Calculated properties

According to vdW-DF2, cubic Sc3Te4 (space group I-43d) has a calculated energy band gap of 0.0 eV.
At the LDA level, cubic Ca6In2O (space group Fm-3m) (biaxially strained by +2% in the (110) plane) shows a calculated energy band gap of 0.0 eV.